Computed values

| Formula | Space group | System | Method | Remark | Result |
|---|---|---|---|---|---|
| Ta_i in a-SiN:H ([H] = 20 at.%) | - | charge +4, Fermi level at mid-gap, mean over cells' lowest sites | PBEsol on r2SCAN geometries | not checked against measurements; the glass is a bond-switching model; the guest binds to a flaw of the glass in some cells | formation energy in the Ta-rich limit (bulk Ta reference) 6.11 eV; solution energy with a gas-phase Ta atom as reference -2.82 eV |
| amorphous ZrSiO4 | - | reaction Si-O + NH3 → Si-NH2 + H-O of one molecule with one Si-O bond, at one 1.64 Å bond picked as typical, with the attacked Si bonded to 4 O, and the leaving O to 1 Si and 2 Zr at angles of 113° and 132° to the bond, before the molecule comes | r2SCAN+rVV10 | a learned potential made the glass | QTAIM charge of the attacked Si center 3.22 e; leaving O Bader charge -1.52 e |
| bare Cu(111) surface | - | C atom (bonded to H, O and 2 C) of intact adsorbed AlMe2(OiPr), coverage 0.67 per nm² | r2SCAN ΔSCF on r2SCAN+rVV10 geometries | not checked against measurements | core-level C 1s binding-energy shift (relative to C bonded to H, O and 2 C in gaseous AlMe2(OiPr), after adding the adsorbate-free surface's work function) -0.91 eV; initial-state part of the C 1s shift (relative to C bonded to H, O and 2 C in gaseous AlMe2(OiPr), after adding the adsorbate-free surface's work function) 1.06 eV; final-state (screening) part of the C 1s shift (relative to C bonded to H, O and 2 C in gaseous AlMe2(OiPr), after adding the adsorbate-free surface's work function) -1.97 eV |
| hydroxylated ($\bar{1}$11) surface of monoclinic HfO$_2$ with 2.3 terminal and 2.3 bridging OH groups per nm² | - | N atom (in C8H20N2OTa; bonded to 2 C and Ta) of the adsorbed product of the step O-Ta(NtBu)(NEt2)2* + H2O → O-Ta(NtBu)(NEt2)(OH)* + HNEt2 (earlier: Ta(NtBu)(NEt2)3 binds at O-H and loses NEt2 as HNEt2), coverage 0.76 per nm² | r2SCAN ΔSCF on r2SCAN+rVV10 geometries | not checked against measurements; the product may have lower forms | N 1s binding energy shift with respect to N bonded to 2 C and Ta in gas-phase TBTDET 0.36 eV; initial-state part of the N 1s shift (relative to N bonded to 2 C and Ta in gaseous Ta(NtBu)(NEt2)3) 1.18 eV; final-state (screening) part of the N 1s shift (relative to N bonded to 2 C and Ta in gaseous Ta(NtBu)(NEt2)3) -0.82 eV |
| Ge,Ce-codoped polar orthorhombic ZrO$_2$ (Pca2₁) with 3.12% Ge and 3.12% Ce on the cation sites | - | stress-free, one quasi-random Zr30GeCeO64 cell | DFT (PBEsol) | not checked against measurements | tr(ε$_∞$)/3 5.57 |
| gas-phase dissociation CoCp(chd)⁻ → Co(chd) + Cp⁻ | - | chd: 1,3-cyclohexadiene | ωB97M-V//ωB97X-D3(BJ) | not checked against measurements; the double hybrid and the other functionals disagree; spin-contaminated; a ground state's spin is unsure | dissociation energy at 0 K 2.52 eV |
| Pd adatom on W(100) | - | - | DFT (PBEsol) | the same calculation in r2SCAN+rVV10 missed its lab check on metal adatoms | adatom adsorption energy E$_{ads}$ (gas-phase atom as zero, negative if bound) -5.312 eV |
| amorphous InGaZnO_x (In/Ga/Zn molar ratio 2/1/2) | - | O atom (neighbours Ga at 1.86 Å (which has 5 O), Zn at 1.89 Å (5 O), Zn at 1.90 Å (4 O); 3.94 Å from the defect) at an O vacancy (charge +2; the missing O was bonded to 3 In and 1 Zn; nearest metals Zn at 2.0 Å, In at 2.2 Å, In at 2.6 Å, Zn at 2.8 Å and In at 3.2 Å), 1 eV broadening, energy scale calibrated to ZnO's measured peak | r2SCAN with a full core hole | not checked against measurements; a learned potential made the glass | O K-edge σ$_{abs}$ at peak 1 of 6 1.02 Mb; peak absorption cross section at the oxygen K edge (2nd peak out of 6) 0.97 Mb; photoabsorption cross-section σ at the 3rd of 6 O K-edge peaks 0.62 Mb; O K-edge absorption cross section at the 4th of 6 peaks 0.51 Mb; O K-edge absorption cross section at the 5th of 6 peaks 0.52 Mb; O K-edge absorption cross section at the 6th of 6 peaks 0.44 Mb |
| NH$_2$/H-terminated Si(100)-(2×1) (one of each per dimer, all NH$_2$ on the same side of the dimer row) | - | gain peak (mostly the scissor of CH2 bonded to C and N) in the infrared difference spectrum (after less before, reacting groups only, field normal to the surface, 20 cm-1 line width) of the step N-H* + Hf(NEtMe)4 → N-Hf(NEtMe)3* + HNEtMe, 1.2 nm² cell | r2SCAN+rVV10 | the product may have lower forms | harmonic frequency 1465 cm^-1 |
| elementary step MoCl$_5$* → MoCl$_4$* + Cl* on the Si-terminated (110) surface of Mo$_3$Si at a preadsorbed Si coverage of 8.9 nm⁻² | - | 1.35 nm² cell | r2SCAN+rVV10//rev-vdW-DF2 | the same calculation in rev-vdW-DF2 missed its lab check on clean surfaces' barriers; it may split as it lands; further bonds break past the saddle | barrier height from the adsorbed reactant to the transition state 0.50 eV |
| rutile TiO2 | P42/mnm | Re on Ti's site, net spin 2 μB at charge +1 and 3 μB at charge 0, in a metastable form at charge +1 | DD-r2SCAN | depends on the cell's size; such values missed their lab check | ΔE$_{rel}$ at q = +1, initial geometry q = 0 0.81 eV; S (q = +1, from the q = 0 geometry) 17; effective vibrational energy ħΩ of the charge +1 state along the +1/0 configuration coordinate 38 meV; ΔE$_{rel}$ at q = 0, initial geometry q = +1 0.78 eV; S (q = 0, from the q = +1 geometry) 17; effective vibrational energy ħΩ of the charge 0 state along the +1/0 configuration coordinate 37 meV |
| normal Si–N bond at the polar-face nitrided SiO$_2$/4H-SiC interfaces | - | 1.6 Å into the amorphous SiO2 from interface 1, the Si face, (0001), of 4H-SiC against nitrided SiO2, total charge 0, reaction: Si-N + H2O → Si-OH + H-N | HSE06 + transition-state theory with a kT/h prefactor | one path at one site in one model; may include a change elsewhere in the stack; not checked against measurements | base-10 logarithm of the zero-point-corrected forward rate in s⁻¹ at 125 °C -2.1; base-10 logarithm of the zero-point-corrected forward rate in s⁻¹ at 400 °C 4.3; log10 of the ZPE-corrected reverse rate constant in s⁻¹ at 125 °C 2.3; log10 of the ZPE-corrected reverse rate constant in s⁻¹ at 400 °C 6.9 |